First-principles data

ZrNb2VN4 [Imm2], (100) surface, 4.5 Å film / DFT (PBEsol) / E_vac − E_F: 3.82 eV
TaCo2Ni, (100) film, around 9 Å in thickness / HISS / calculated E_g: 0.00 eV
Sc2Pt4AlSi3 [P-4m2] / HSE06 hybrid DFT / DOS within ~0.4 eV of E_F: 0.395 states/eV per atom
monoclinic KEuPdO3 [C2/m, #12], lead-for-europium substitution (Pb_Eu), 1/6 substitution / DFT (PBEsol) (remark: doubtful) / total magnetization of the cell: 30.69 Bohr magnetons / largest single-site spin moment (m_max): 6.168 Bohr magnetons
tetragonal Cd3SnS4 [P4/mmm, #123], neutral cadmium vacancy (V_Cd) (site 2 of 2), 32-atom host supercell / DFT-LDA / DOS within ~0.4 eV of E_F: 0.212 states/eV per atom
Ba2ZnIn, (110) film, thickness ≈ 14 Å, Y substituted for the outermost Ba / r2SCAN meta-GGA / calculated E_g: 0.00 eV
In2Al2P3Sb [Cm] / DFT (PBEsol) / mean atomic volume: 24.6 Å3/atom
monoclinic CsZnAs [C2/m, #12], (010) surface, film 6.3 angstroms in thickness / PET-OMat-S (machine-learned potential) / E_surf: 0.28 J/m^2
FePt4 [I4/m], (100) surface, 9.2 Å film / EAM (force field) / E_surf: 2.93 J/m^2
monoclinic Ir3Se2Te4 [C2/m, #12] / PET-OMat-S (machine-learned potential) / mean atomic volume: 23.0 Å3/atom
tetragonal Ag4Cu [P4/mmm, #123] / PET-MAD-S 1.6 (machine-learned potential) / mean atomic volume: 16.2 Å3/atom
orthorhombic YIrGa [Pnma, #62], (001) surface, film 11.5 angstroms in thickness / DFT (PBEsol) / E_vac − E_F: 3.08 eV